{"formula": "La2Rh2Au", "sg": "P4/mbm", "case": "neutral La interstitial, 30-atom cell", "xc": "r2SCAN+SOC", "density of states within about 0.4 eV of the Fermi level [states/eV per atom]": 0.570}